NaSr$_5$GeSe$_5$ (Cm, #8) by r²SCAN -> net spin moment 0.0 μB per atom
LaYS$_2$F$_2$ (P6$_3$mc, #186) by r2SCAN+rVV10 -> net spin moment 0.0 μB per atom
YMo$_4$Ge$_2$ (yttrium molybdenum germanide) (Pnnm, #58) by GGA-PBEsol -> net spin moment 0.0 μB per atom
RbLaZr$_7$O$_{16}$ (rubidium lanthanum zirconium oxide) (R3, #146) by r²SCAN -> net spin moment 0.0 μB per atom
BaCa2(AsO4)2 (R-3) by HSE -> net spin moment 0.0 μB per atom
AgPN2 (I-42d) by HSE -> net spin moment 0.0 μB per atom
B$_{18}$C$_5$N$_{17}$ (I$\bar{4}$, #82) by GGA-PBEsol -> net spin moment 0.0 μB per atom
LuMg2 (P4/nmm) by r²SCAN (remark: the magnetic order is undecided) -> net spin moment 0.1 μB per atom
ordered Sc$_{0.5}$Al$_{0.5}$N (P3m1, #156) by r²SCAN -> net spin moment 0.0 μB per atom
CsTaWN$_4$ (cesium tantalum tungsten nitride) (I$\bar{4}$, #82) by r2SCAN+rVV10 -> net spin moment 0.0 μB per atom
Lu$_2$TiO$_5$ (lutetium titanium oxide) (Cmcm, #63) by r2SCANh -> net spin moment 0.0 μB per atom
Sc2Mo3O12 (R-3c) by r²SCAN -> net spin moment 0.0 μB per atom
Ga2Si2O7 (P21/c) by r²SCAN -> net spin moment 0.0 μB per atom
SrSn(PO$_4$)$_2$ (C2/c, #15) by HSE -> net spin moment 0.0 μB per atom
LaLuSiO$_5$ (P2$_1$/c, #14) by r²SCAN -> net spin moment 0.0 μB per atom
Bi6O8S (R-3) by r²SCAN -> net spin moment 0.0 μB per atom